With r²SCAN, we obtain for Cu2HgO4 (C2/m) a mass per unit volume of 6.48 g/cm³, a formation energy with respect to competing phases of 143 meV per atom and an atomization energy per atom of 3.22 eV atom⁻¹. Measurements on AlB2 (P6/mmm) find a density of 3.19 g/cm³ (298 K). Calculations on AlB2 (P6/mmm) with GGA-PBEsol yield a mass per unit volume of 3.18 g/cm³, a formation energy with respect to competing phases of 2 meV per atom and a N(EF) of 0.12 per eV per atom. With r²SCAN, we obtain for Ni2AgSi4 (R-3m) a mass per unit volume of 5.64 g/cm³, a formation energy with respect to competing phases of 56 meV per atom, an atomization energy per atom of 4.64 eV atom⁻¹ and a N(EF) of 0.22 per eV per atom. Calculations on FeTi6N4 (Cmcm) with r2SCAN+rVV10 yield a mass per unit volume of 5.59 g/cm³, a formation energy with respect to competing phases of 40 meV per atom, an atomization energy per atom of 6.43 eV atom⁻¹ and a N(EF) of 0.43 per eV per atom. Calculations on Sc6SbSe5 (C2/m) with GGA-PBEsol yield a mass per unit volume of 5.33 g/cm³, a formation energy with respect to competing phases of 40 meV per atom and a N(EF) of 0.54 per eV per atom. Calculations on Ca2Pd3 (R-3m) with r2SCAN+rVV10 yield a mass per unit volume of 6.34 g/cm³, a formation energy with respect to competing phases of 186 meV per atom, an atomization energy per atom of 4.04 eV atom⁻¹ and a N(EF) of 0.48 per eV per atom. Calculations on KCu2TaS4 (Ama2) with r²SCAN yield a mass per unit volume of 4.17 g/cm³, a formation energy with respect to competing phases of -6 meV per atom and an atomization energy per atom of 4.56 eV atom⁻¹. With r²SCAN, we obtain for Ba2CaWO6 (I4/m) a mass per unit volume of 6.66 g/cm³, a formation energy with respect to competing phases of -70 meV per atom and an atomization energy per atom of 6.18 eV atom⁻¹. With r²SCAN, we obtain for NiFeS4 (P21/c) a mass per unit volume of 4.74 g/cm³, a formation energy with respect to competing phases of 14 meV per atom and an atomization energy per atom of 3.98 eV atom⁻¹. Calculations on Zr2Nb2C3 (R-3m) with r²SCAN yield a mass per unit volume of 7.08 g/cm³, a formation energy with respect to competing phases of 19 meV per atom, an atomization energy per atom of 7.54 eV atom⁻¹ and a N(EF) of 0.24 per eV per atom. Calculations on Sc4SbS2 (C2/m) with r2SCAN+rVV10 yield a mass per unit volume of 4.00 g/cm³, a formation energy with respect to competing phases of 182 meV per atom, an atomization energy per atom of 5.13 eV atom⁻¹ and a N(EF) of 0.53 per eV per atom. Calculations on Mn2FeGa3 (Cmce) with r²SCAN yield a mass per unit volume of 7.58 g/cm³, a formation energy with respect to competing phases of 6 meV per atom, an atomization energy per atom of 3.47 eV atom⁻¹ and a N(EF) of 0.28 per eV per atom. With r²SCAN, we obtain for ScGa(BO3)2 (R-3) a mass per unit volume of 4.15 g/cm³, a formation energy with respect to competing phases of -1 meV per atom and an atomization energy per atom of 6.41 eV atom⁻¹. With r2SCAN+rVV10, we obtain for K2Pd3S4 (Fddd) a mass per unit volume of 4.28 g/cm³, a formation energy with respect to competing phases of -14 meV per atom and an atomization energy per atom of 3.88 eV atom⁻¹. In the lab, SrCu2GeS4 (trigonal) shows a density of 4 g/cm³ (experimental density). With r2SCAN+rVV10, we obtain for SrCu2GeS4 (P3221) a mass per unit volume of 4.23 g/cm³, a formation energy with respect to competing phases of -7 meV per atom and an atomization energy per atom of 4.27 eV atom⁻¹. Measurements on V (Im-3m) find a density of 6.09 g/cm³ (298 K, X-ray density) and a cohesive energy of 514.6 kJ/mol (standard enthalpy of atomization at 298 K). Calculations on V (Im-3m) with r2SCAN+rVV10 yield a mass per unit volume of 6.42 g/cm³, a formation energy with respect to competing phases of -1 meV per atom, an atomization energy per atom of 4.91 eV atom⁻¹ and a N(EF) of 1.65 per eV per atom. As measured, BiTe (P-3m1) has a density of 8.23 g/cm³ (tsumoite). With optB86b-vdW, we obtain for tsumoite (BiTe) a mass per unit volume of 8.05 g/cm³, a formation energy with respect to competing phases of 4 meV per atom and a N(EF) of 0.03 per eV per atom. Measurements on VSbO4 (P42/mnm) find a density of 5.98 g/cm³. With r2SCAN+rVV10, we obtain for VSbO4 (I41/amd) a mass per unit volume of 4.90 g/cm³, a formation energy with respect to competing phases of 124 meV per atom and an atomization energy per atom of 5.21 eV atom⁻¹. In the lab, ZrSnTe (P4/nmm) shows a density of 7.826 g/cm³ (tetragonal, calculated from X-ray cell). With r²SCAN, we obtain for ZrSnTe (P4/nmm) a mass per unit volume of 7.60 g/cm³, a formation energy with respect to competing phases of -31 meV per atom, an atomization energy per atom of 4.50 eV atom⁻¹ and a N(EF) of 0.22 per eV per atom. With r²SCAN, we obtain for BiMoO4 (Pna21) a mass per unit volume of 7.58 g/cm³, a formation energy with respect to competing phases of 53 meV per atom and an atomization energy per atom of 5.00 eV atom⁻¹. With r²SCAN, we obtain for MoSi2-type FeAl2 (I4/mmm) (no spin) a mass per unit volume of 4.88 g/cm³ and an atomization energy per atom of 4.20 eV atom⁻¹. With r2SCAN+rVV10, we obtain for ordered SnTe0.8S0.2 (R3m) a mass per unit volume of 6.27 g/cm³, a formation energy with respect to competing phases of 29 meV per atom and an atomization energy per atom of 3.34 eV atom⁻¹. In experiments on CuAl (C2/m), the density is 5.31 g/cm³ (η). Calculations on η2-CuAl with r²SCAN yield a mass per unit volume of 5.49 g/cm³, a formation energy with respect to competing phases of -13 meV per atom, an atomization energy per atom of 3.98 eV atom⁻¹ and a N(EF) of 0.19 per eV per atom. With r²SCAN, we obtain for SrCoSi (P4/nmm) a mass per unit volume of 4.23 g/cm³, a formation energy with respect to competing phases of -15 meV per atom, an atomization energy per atom of 4.14 eV atom⁻¹ and a N(EF) of 0.48 per eV per atom. Calculations on BaBi2O4 (C2/m) with r2SCAN+rVV10 yield a mass per unit volume of 7.80 g/cm³, a formation energy with respect to competing phases of -11 meV per atom and an atomization energy per atom of 4.55 eV atom⁻¹. Calculations on PdPt4 (Immm) with GGA-PBEsol yield a mass per unit volume of 19.75 g/cm³, a formation energy with respect to competing phases of 3 meV per atom and a N(EF) of 1.99 per eV per atom. Calculations on Zn2SnSiN4 (Pc) with r²SCAN yield a mass per unit volume of 5.88 g/cm³, a formation energy with respect to competing phases of 12 meV per atom and an atomization energy per atom of 4.27 eV atom⁻¹. Calculations on Bi5Fe2O12 (C2/m) with r2SCAN+U yield a mass per unit volume of 8.65 g/cm³ and a N(EF) of 0.27 per eV per atom. Calculations on Y2Rh9B6 (P6/mmm) with r²SCAN yield a mass per unit volume of 8.48 g/cm³, a formation energy with respect to competing phases of -32 meV per atom, an atomization energy per atom of 6.25 eV atom⁻¹ and a N(EF) of 0.18 per eV per atom. Calculations on Cs2Te3 (Cmc21) with r²SCAN yield a mass per unit volume of 4.58 g/cm³, a formation energy with respect to competing phases of -25 meV per atom and an atomization energy per atom of 2.56 eV atom⁻¹. As measured, TiSe2 (P-3m1) has a density of 5.26 g/cm³ (hexagonal). Calculations on 1T-TiSe2 with vdW-DF3-opt2 yield a mass per unit volume of 5.36 g/cm³, a formation energy with respect to competing phases of -31 meV per atom and a N(EF) of 0.32 per eV per atom. Calculations on Sc2AlSi2 (P4/mbm) with r²SCAN yield a mass per unit volume of 3.32 g/cm³, a formation energy with respect to competing phases of -25 meV per atom, an atomization energy per atom of 4.94 eV atom⁻¹ and a N(EF) of 0.31 per eV per atom.